Simulation summary

[CCSD(T)//ωB97X-D3(BJ)] the gas-phase dissociative electron attachment e⁻ + TeCl(SMe) → Te(SMe)⁻ + Cl (remark: not checked against measurements): thermochemical threshold energy at 0 K = 0.61 eV
[LAK] ScPdZn (space group Cmcm), geometry optimized at the r²SCAN level, axis convention a < c < b: ballistic conductance per area (across the (001) plane) = 0.600 ×10¹⁵ S/m², ballistic conductance per area (across the (100) plane) = 0.680 ×10¹⁵ S/m², ballistic conductance per area (across the (010) plane) = 0.580 ×10¹⁵ S/m², ballistic conductance per area (across the (110) plane) = 0.675 ×10¹⁵ S/m², ballistic conductance per area (across the (101) plane) = 0.615 ×10¹⁵ S/m², ballistic conductance per area (across the (011) plane) = 0.570 ×10¹⁵ S/m²
[rev-vdW-DF2] pristine Si(100) in the p(2×2) asymmetric-dimer structure, band of the symmetric C-H stretch of CH2 bonded to C and N (the higher in wavenumber of 2 such; one mode per cell) at the reacting site after the step Hf(NEtMe)4 → Hf(NEtMe)3* + NEtMe*, 1.2 nm² supercell (remark: the product may have lower forms): mean length of the stretching bonds = 1.107 Å
[r2SCAN with semicore states] amorphous In-Ga-Zn-O (In:Ga:Zn = 3:1:2), O atom (bonded to 1 In, 1 Ga and 2 Zn at 1.87 to 2.17 Å), sample 3, generated by quenching, no defect introduced (remark: such values missed their lab check; a learned potential made the glass): quadrupole coupling C_Q of ¹⁷O = 2.45 MHz
[r2SCAN on r2SCAN+rVV10 geometries] silanol-terminated SiO2 (α-cristobalite, (101) face) with 4.9 single ≡Si–OH sites per nm², surface O atom (bonded to H, and to O of the adsorbate; accepting an H bond from O, donating an H bond to O; 0.1 Å above the adsorbate-free surface's top heavy atom) beside reacted atomic O (turned into HO2 (with OH from the slab, on Si)), adsorbed at an areal density of 0.61/nm² (remark: other products may be lower): Bader charge of O (ground state) = -0.69 e
[r2SCAN with HSE06 band edges] BN (space group F-43m), Ga on B's site: only stable charge = 0.00 e
[HSE06 on r2SCAN geometries] amorphous In-Ga-Zn-O (In:Ga:Zn = 4:1:1), O atom (bonded to 2 In and 1 Ga; to 3 In and 1 Ga without the defect; 2.66 Å from the defect) at an O vacancy holding one H (charge -1; as H on metal; the missing O was bonded to 2 In, 1 Ga and 1 Zn; nearest metals Zn at 1.8 Å, In at 1.8 Å, Zn at 2.5 Å, In at 2.7 Å and In at 3.5 Å) (remark: such values missed their lab check; a learned potential made the glass; it may ionize in a larger cell; metals trap two of the electrons, and in HSE06 such forms are almost never as stable as charge +1): quadrupole coupling C_Q of ¹⁷O = 3.84 MHz
[r2SCAN-D4//ωB97X-D3(BJ)] the gas-phase dissociative ionization e⁻ + Si(NMe2)3(OiPr) → Si(NMe2)3⁺ + OiPr + 2 e⁻ (remark: not checked against measurements): thermochemical threshold energy at 0 K = 9.91 eV